Q: What does r2SCAN give for the Pt-Au-Zn compound PtAu6Zn (I4/mmm)?
A: The mean interband ε2 from 800 to 2500 nm is 17.

Q: What does r2SCAN give for the scandium palladium silicide ScPd2Si2 (P4/nmm)?
A: The mean interband ε2 from 800 to 2500 nm is 22.

Task: estimate the r2SCAN+rVV10 result for the calcium yttrium antimonide CaYSb (I4/mmm).
Answer: mean interband ε2 from 800 to 2500 nm 12

Q: What does r2SCAN give for InTiS2 (C2/m)?
A: The mean interband ε2 from 800 to 2500 nm is 17.

Task: estimate the r2SCAN result for the palladium platinum boride PdPtB (P2/m).
Answer: mean interband ε2 from 800 to 2500 nm 12

Q: What does r2SCAN give for the Hf-Pd-Au compound HfPdAu (C2/m)?
A: The mean interband ε2 from 800 to 2500 nm is 9.3.

Q: What does r2SCAN give for the Zr-Ti-Mo-Rh compound ZrTiMoRh (P4mm)?
A: The mean interband ε2 from 800 to 2500 nm is 53.

Q: What does r2SCAN+rVV10 give for the sodium gold antimonide Na2AuSb2 (C2/m)?
A: The mean interband ε2 from 800 to 2500 nm is 10.

Task: estimate the r2SCAN result for the yttrium gold aluminum silicide YAu2Al4Si (P4/nmm).
Answer: mean interband ε2 from 800 to 2500 nm 31

Q: What does r2SCAN give for the Pt-Ag compound Pt3Ag (P4/mmm)?
A: The mean interband ε2 from 800 to 2500 nm is 57.

Q: What does r2SCAN give for Sc3Pt7Si4 (C2/m)?
A: The mean interband ε2 from 800 to 2500 nm is 33.

Task: estimate the r2SCAN+rVV10 result for the strontium silver gold antimonide Sr2AgAu4Sb3 (P-4m2).
Answer: mean interband ε2 from 800 to 2500 nm 23

Q: What does r2SCAN give for the calcium copper nitride Ca2CuN2 (I4/mmm)?
A: The mean interband ε2 from 800 to 2500 nm is 7.2.

Task: estimate the r2SCAN result for the platinum copper antimonide Pt4Cu3Sb (I4/mmm).
Answer: mean interband ε2 from 800 to 2500 nm 21

Q: What does r2SCAN give for the Y-Mg-Al compound Y4Mg3Al (R-3m)?
A: The mean interband ε2 from 800 to 2500 nm is 22.

Task: estimate the r2SCAN result for the Zr-Au-Al compound Zr2Au3Al4 (Cmce).
Answer: mean interband ε2 from 800 to 2500 nm 37

Q: What does r2SCAN give for the Sc-Hf-Zr compound Sc3Hf2Zr (P21/m)?
A: The mean interband ε2 from 800 to 2500 nm is 30.

Q: What does r2SCAN give for Zr4InGa (P4/mcc)?
A: The mean interband ε2 from 800 to 2500 nm is 31.

Task: estimate the r2SCAN result for the Rh-Pd-Sn compound RhPdSn6 (C2/m).
Answer: mean interband ε2 from 800 to 2500 nm 65

Task: estimate the r2SCAN result for the Li-Au-Tl compound Li2AuTl (F-43m).
Answer: mean interband ε2 from 800 to 2500 nm 19

Task: estimate the r2SCAN result for the Mg-Au-Zn compound MgAu5Zn (P4/mmm).
Answer: mean interband ε2 from 800 to 2500 nm 30

Q: What does r2SCAN give for the Co-Rh compound Co5Rh (Cmmm)?
A: The mean interband ε2 from 800 to 2500 nm is 36.

Task: estimate the r2SCAN result for the Ba-Ir compound Ba2Ir3 (Cmce).
Answer: mean interband ε2 from 800 to 2500 nm 28

Task: estimate the r2SCAN result for Sc4Ni2RhZn (R-3m).
Answer: mean interband ε2 from 800 to 2500 nm 26

Q: What does r2SCAN give for LaRhAsN (P4/nmm)?
A: The mean interband ε2 from 800 to 2500 nm is 12.

Task: estimate the r2SCAN result for Hf5Ga2Bi (I4/mcm).
Answer: mean interband ε2 from 800 to 2500 nm 29

Q: What does r2SCAN give for the Sr-Ag-Zn-Sn compound SrAgZnSn2 (I-4m2)?
A: The mean interband ε2 from 800 to 2500 nm is 16.

Q: What does r2SCAN give for the Nb-Cr-Mn compound Nb5Cr4Mn (P4/mmm)?
A: The mean interband ε2 from 800 to 2500 nm is 18.

Task: estimate the r2SCAN result for δ-yttrium dihydride (Fm-3m).
Answer: mean interband ε2 from 800 to 2500 nm 0.00

Q: What does r2SCAN give for the Zr-Ir-Pt compound Zr2IrPt (Amm2)?
A: The mean interband ε2 from 800 to 2500 nm is 36.

Task: estimate the r2SCAN result for LaRhAsO (P4/nmm).
Answer: mean interband ε2 from 800 to 2500 nm 5.9

Task: estimate the r2SCAN result for Nb3CS3 (P21/m).
Answer: mean interband ε2 from 800 to 2500 nm 17